First-principles data

| Formula | Space group | System | Method | Energy relative to the unstrained cell [meV/atom] | Mean in-plane stress, positive in tension [GPa] |
|---|---|---|---|---|---|
| AlGaN₂ | No. 156 | -1% (0001) biaxial strain | PBE+D3 | 3.170 | -4.554 |